According to PBE+U, tetragonal Fe4TiGeO8 (I-4m2, no. 119) has a lattice parameter a of 6.089 Å and a unit cell dimension c of 8.524 Å. According to PBEsol, HfRh3 (Pm-3m) has a lattice parameter a of 3.889 Å, a mass density of 13.76 g/cm3 and a nearest-neighbor distance averaged over all atoms of 2.750 Å. In experiments on it, a = 3.916 Å (Cu3Au type).